Calculated properties

Formula	Case	Functional	Remark	Result
hexagonal GaN	gallium monovacancy, charge 0, spin 3/2, about C3v symmetry, nucleus: Ga with 4 N at 1.94 to 1.96 Å, 4.93 Å from the atom with the most spin	PBEsol on HSE06 geometries	the isotropic part lacks core polarization	⁶⁹Ga isotropic hyperfine coupling -3.25 MHz; b(⁶⁹Ga) (axial hf term, A∥ = a + 2b) -0.07 MHz
low-density non-crystalline InGaZnO$_4$ (mass density 5.24 g/cm³)	O atom (bonded to 2 In and 2 Ga; 2.77 Å from the defect) at an O vacancy holding one H (charge -1; as H on metal; the missing O was bonded to 2 Ga and 1 Zn; nearest metals Ga at 2.0 Å, Ga at 2.2 Å, In at 2.6 Å, Zn at 2.6 Å and Ga at 3.3 Å)	DFT-r2SCAN	not checked against measurements; a learned potential made the glass; it may ionize in a larger cell; metals trap two of the electrons, and in HSE06 such forms are almost never as stable as charge +1; without the cell's charged background, about 0.2 eV higher per unit of positive charge; with the core hole its sign may differ	initial-state ΔBE(O 1s) vs. the O mean in the defect-free film 0.44 eV; initial-state O 1s core-level shift (CLS) from the same atom's binding energy in the pristine structure 0.14 eV
bare monoclinic HfO2(-111)	C atom (in C3H9Si; bonded to 3 H and Si; one of 3 alike) of the adsorbed product of the step SiMe3Cl → SiMe3* + Cl*, coverage 0.76 per nm²	r2SCAN ΔSCF on r2SCAN+rVV10 geometries	not checked against measurements; the product may have lower forms	C 1s core-level shift with respect to C bound to 3 H and Si in gaseous trimethylchlorosilane -1.06 eV; initial-state part of the C 1s shift (relative to C bonded to 3 H and Si in gaseous SiMe3Cl) 0.09 eV; final-state (screening) part of the C 1s shift (relative to C bonded to 3 H and Si in gaseous SiMe3Cl) -1.15 eV
hydroxylated α-quartz SiO$_2$(0001) (9.7 geminal silanols/nm²)	etch step (*O)2SiF2 + CH3F(g) → (*O)SiF3 + *OCH3 (CH3F breaking the Si-O back bond), 1.44 nm² cell	HSE06-D3(BJ)//r2SCAN+rVV10 with a CCSD(T) cluster correction	not checked against measurements	adsorption energy ΔE$_{ads}$ of the unreacted species (more negative = more strongly bound) -0.41 eV; reaction energy ΔE$_r$ (product relative to isolated reactants) 1.54 eV
Ru(0001)-p(2×2)-O (θ = 1/4, hcp sites)	Cl atom (in Cl4Si2; bonded to Si, and to Ru of the surface; Cl-Si 2.21 Å, Cl-surface Ru 2.53 Å) of reacted Si2Cl6 (split into Cl4Si2 (on O and Ru) and 2 × Cl (on Ru)), coverage 0.99 per nm²	r2SCAN ΔSCF on r2SCAN+rVV10 geometries	not checked against measurements; other products may be lower	chemical shift of the chlorine 2p3/2 binding energy relative to chlorine bonded to silicon in Si$_2$Cl$_6$ vapour, corrected by adding the work function of the adsorbate-free surface -2.40 eV; initial-state contribution to the Cl 2p3/2 core-level shift relative to Cl bonded to Si in gas-phase Si$_2$Cl$_6$, with the work function of the adsorbate-free surface added 0.32 eV; final-state effect on the Cl 2p3/2 core-electron binding energy shift from Cl bonded to Si in gaseous Si$_2$Cl$_6$, with energy scales aligned by adding the adsorbate-free surface's work function -2.72 eV
Si–N bond-breaking reaction between H$_3$PO$_4$ and SiF$_3$-NHSiH$_3$ (silicon nitride in the cluster approximation) under aqueous conditions	3 further explicit waters, etchant at 1 mol/L, associative path	r2SCAN-D4/SMD//B3LYP-D4	this method missed its lab check; the change with temperature is unreliable; ωB97M-V's Si-N barriers are far below those from measured etch rates	log10(k$_{Eyring}$/s⁻¹) per bond at 80 °C with 1 mol/L etchant 7.4; log10(k$_{Eyring}$/s⁻¹) per bond at 160 °C with 1 mol/L etchant 6.5
Si(100)-(2×1), with one H on each dimer atom versus amorphous SiO2 with 4.1 OH per nm²	initial uptake of BCl3 with no inhibitor, precursor at 10 Pa	transition-state theory on rev-vdW-DF2//r2SCAN+rVV10 (no better than guessing on published processes)	this method missed its lab check on sticking probabilities; first steps on ideal surfaces, not a film's selectivity; one patch of a glass that a learned potential made; the limits are for a further step that takes 1 s or no time; the slab has a lower form; this approach missed its lab check on selectivity	lower bound on log10 of the uptake rate on hydrogen-terminated silicon relative to SiO$_2$ at 400 °C -14.9; lower bound on log10 of the uptake rate on hydrogen-terminated silicon relative to SiO$_2$ at 500 °C -14.5; lower bound on log10 of the uptake rate on hydrogen-terminated silicon relative to SiO$_2$ at 600 °C -14.3; log10 uptake rate ratio (H-terminated Si/SiO$_2$, 400 °C, upper bound) -5.4; log10 uptake rate ratio (H-terminated Si/SiO$_2$, 500 °C, upper bound) -4.7; log10 uptake rate ratio (H-terminated Si/SiO$_2$, 600 °C, upper bound) -4.1
the reaction Al(N(CH3)2)3* + TaCl5* → Al(N(CH3)2)3Cl* + TaCl4* on Al-terminated Al3Ta(110)	-	r2SCAN+rVV10//rev-vdW-DF2	this method puts whole depositions too far uphill; the program warned about an electronic state	surface reaction energy ΔE, each adsorbate in its own cell -0.57 eV
NiAl(110) slab with Al/Ni termination and an Al(CH$_3$) adsorbate layer	0.94 nm² cell	r2SCAN+rVV10//rev-vdW-DF2	not checked against measurements	average formation energy per adsorbate at a coverage of 1.1 nm⁻², relative to bulk Al and gas-phase CH$_4$ and H$_2$ -0.39 eV; average formation energy per adsorbate at a coverage of 2.1 nm⁻², relative to bulk Al and gas-phase CH$_4$ and H$_2$ -0.44 eV; average formation energy per adsorbate at a coverage of 3.2 nm⁻², relative to bulk Al and gas-phase CH$_4$ and H$_2$ -0.45 eV; average formation energy per adsorbate at a coverage of 4.3 nm⁻², relative to bulk Al and gas-phase CH$_4$ and H$_2$ -0.47 eV; average formation energy per adsorbate at a coverage of 5.3 nm⁻², relative to bulk Al and gas-phase CH$_4$ and H$_2$ -0.47 eV; average formation energy per adsorbate at a coverage of 6.4 nm⁻², relative to bulk Al and gas-phase CH$_4$ and H$_2$ -0.46 eV
(0001)-oriented wurtzite-type GaN between Co(0001) electrodes at zero bias	8 cation planes thick, hcp Co strained to fit the film, abrupt single-domain model, planes counted from the interface that the polarization points away from	r2SCAN+rVV10	not checked against measurements; an electrode reconstructed	out-of-plane polar off-centering of cations relative to anions in cation plane 7 0.65 angstrom; out-of-plane polar off-centering of cations relative to anions in cation plane 8 0.70 angstrom
hydrogen-passivated Si$_{0.5}$Ge$_{0.5}$(100)-2×1 surface (one H on each dimer atom)	surface Ge atom (bonded to 3 Si, and to Mo of the adsorbate; level with the adsorbate-free surface's top heavy atom) beside reacted MoO2Cl2 (split into Cl2HMoO (with H from the slab, on Ge) and O (on Si)), coverage 0.82 per nm²	r2SCAN on r2SCAN+rVV10 geometries	one random arrangement of the alloy; other products may be lower	Bader effective charge of germanium in the ground state -0.19 e; final-state Bader charge of Ge, including the core-hole charge -0.82 e
Br-covered Au(100) at a coverage of 5.9 Br atoms/nm², starting from the clean surface	1.34 nm² cell	r2SCAN+rVV10	from a provisional projection	baseline mean ICOHP per surviving Au–Au back bond, prior to modification, surface Au that goes on to bond 1 added Br -0.71 eV; final-state average ICOHP of the unbroken back bonds to Au of surface Au atoms having 1 added Br neighbors -0.67 eV
layered hexagonal phase of ZnO containing lithium at 8.33% and gallium at 8.33% of the cation sites, constrained to stay flat	stress-free, one quasi-random Zn40Li4Ga4O48 cell	DFT (LDA)	not checked against measurements	a-axis length 3.359 angstrom; c 4.392 angstrom
atomic S adsorbed on Ir(111), with a quarter layer of O in fcc hollows (2×2)	coverage 0.98 per nm²	rev-vdW-DF2	-	shortest adsorbate–surface S–Ir distance 2.29 angstrom
clean Pt(111)	reaction MoO2Br2 → MoO2Br* + Br*, 1.07 nm² cell, gas at 10 Pa	transition-state theory on r2SCAN+rVV10	this method missed its lab check on sticking probabilities; its electronic state is in doubt; the adsorbed molecule has a nearly broken bond; the product can fall back, so it assumes a further step that takes 1 s	log10 of the net turnover frequency in s⁻¹ at 150 °C, neglecting competing reactions 1.8; log10 of the net turnover frequency in s⁻¹ at 250 °C, neglecting competing reactions 3.4; log10 of the net turnover frequency in s⁻¹ at 350 °C, neglecting competing reactions 3.2; log10 of the net turnover frequency in s⁻¹ at 450 °C, neglecting competing reactions 2.7
a-InGaZnO (In:Ga:Zn = 2:2:1)	O atom (bonded to 3 Ga; 3.20 Å from the defect) at interstitial H (charge +1; as a hydroxyl; nearest metals Zn at 2.3 Å, Zn at 2.5 Å, In at 2.7 Å, Ga at 2.9 Å and Ga at 3.0 Å)	DFT-r2SCAN	such values missed their lab check; a learned potential made the glass; includes a lasting rearrangement of the glass	¹⁷O quadrupole coupling constant (C_Q) 5.06 MHz; electric field gradient asymmetry parameter 0.51